First-principles data

- tetragonal intermetallic Yb2IrIn8 (P4/mmm, #123): DFT (r2SCAN) relative change in cell parameter a (%) for a relative volume change of 1% 0.32, linear strain along c (%) per 1% increase in volume 0.36